| Compound | Case | Functional | Remark | Result |
|---|---|---|---|---|
| bare Cu(111) slab | reaction Hacac → acac* + H* (by O-H scission; Hacac = acetylacetone (enol)), 0.88 nm² surface unit cell | optB88-vdW//r2SCAN+rVV10 | r2SCAN+rVV10 missed its lab check on barriers | surface reaction barrier starting from the adsorbed state 1.11 eV; ETS − E(separated reactants) 0.42 eV |
| a-SiO2 with an OH site density of 4.1 sites/nm² | reaction O-H* + RuCp2 → O-Ru(C5H5)* + CpH (RuCp2 = bis(cyclopentadienyl)ruthenium) at a full inhibitor layer of butylphosphonic acid (bound by BuPO3H2 + OH* → PC4H10O3* + H2O; 3.4 per nm²), lateral cell area 1.45 nm², under 10 Pa of gas | transition-state theory on optB88-vdW//r2SCAN+rVV10 | not checked against measurements; a structure isn't fully relaxed; from a constrained structure, not a true saddle; one patch of a glass that a learned potential made; the slab has a lower form; with estimated vibrations | log10 of the rate constant from the adsorbed state in s⁻¹ at 250 °C -52.6 |